Computed values

According to HSE06 ΔSCF on r²SCAN geometries, amorphous In-Ga-Zn oxide (In:Ga:Zn = 3:2:1) (defect-free, quenched sample 5) (remark: such values missed their lab check; a learned potential made the glass) has a change in the mean binding-energy difference O 1s less In 3d (relative to crystalline In2O3) of 0.07 eV, a change in the mean binding-energy difference O 1s less Ga 2p (relative to crystalline β-Ga2O3) of -0.33 eV and a change in the mean binding-energy difference O 1s less Zn 2p (relative to crystalline ZnO) of -0.29 eV.
At the r2SCAN level, N diffusion along the Σ13 (31-40)[0001] symmetric tilt grain boundary in hcp Ru (remark: this method missed its lab check) shows an activation energy including any defect formation (along [0001]) of 0.54 eV, an activation energy including any defect formation (along [5-720]) of 1.75 eV, an activation energy in the easiest direction minus the bulk's of -0.47 eV and an activation energy in the easiest direction minus the bulk's, plus the segregation energy of -1.99 eV.
According to HSE06, Ba incorporated on the Hf sublattice paired with W incorporated on the Hf sublattice in monoclinic hafnium oxide (charge -2, spin 1, about C1 symmetry, nucleus: Ba with 8 O at 2.35 to 3.34 Å, part of the defect, 3.38 Å from the atom with the most spin) (remark: the isotropic part lacks core polarization) has a principal ¹³⁷Ba hyperfine value (smallest in size) of 2.48 MHz, a principal ¹³⁷Ba hyperfine value (middle in size) of 2.84 MHz and a principal ¹³⁷Ba hyperfine value (largest in size) of 4.02 MHz.
At the detailed balance with unit sticking on rev-vdW-DF2 level, Al(dmap)Cl2 adsorbed on Al/Cu-terminated θ-CuAl2(101) (dmap: 1-dimethylamino-2-propoxide) (remark: this method missed its lab check on binding energies) shows a log10 of the desorption rate constant in s⁻¹ (200 °C) of 0.8, a log10 of the desorption rate constant in s⁻¹ (300 °C) of 3.7 and a log10 of the desorption rate constant in s⁻¹ (400 °C) of 5.7.
At the RPBE on PBEsol geometries level, Re_Mo at the 71° mixed 1/2⟨111⟩ dislocation in molybdenum (Mo) in Im-3m (Burgers vector 1/2⟨111⟩, line along ⟨111⟩, glide plane (110), one defect per 8.1 Å of line) (remark: the same calculation in r2SCAN missed its lab check in other metals) shows a binding energy to the dislocation (positive if they attract) of 0.23 eV.
At the RPBE + harmonic transition-state theory on rescaled r²SCAN geometries and vibrations level, N_i migration in trinickel aluminide (Ni3Al) in Pm-3m (under 1 bar each of NH3 and H2, as if the solution stayed dilute and no compound formed) (remark: not checked against measurements; run without spin, though r2SCAN would give the crystal moments) shows a log10 of the permeability in atoms/(m s) (100 °C) of -13.0, a log10 of the permeability in atoms/(m s) (400 °C) of 3.6 and a log10 of the permeability in atoms/(m s) (800 °C) of 11.5.
At the r²SCAN on HSE06 geometries level, Ga incorporated on the Al sublattice paired with O incorporated on the N sublattice in wurtzite aluminum nitride (charge 0, spin 1/2, about Cs symmetry, nucleus: N with 3 Al at 1.86 to 1.88 Å and 1 Ga at 1.97 Å, 1.97 Å from the atom with the most spin) (remark: this charge is never the stable one) shows a quadrupole coupling eQVzz/h of ¹⁴N of 0.94 MHz and a net spin on the atom (in its Voronoi cell) of 0.101 electrons.
According to PBEsol on rescaled r²SCAN geometries, a free-standing 0.66 nm thick (100) film of CoSi in P213 (12 atomic layers, both faces Co/Si-terminated and cut 0.87 Å above the next Co/Si layer, with 5.2 Cl atoms/nm² adsorbed in an ordered layer on the top face) (remark: not checked against measurements) has an adsorption energy per Cl atom (against ½ Cl2, negative if bound, without zero-point energy) of -1.85 eV.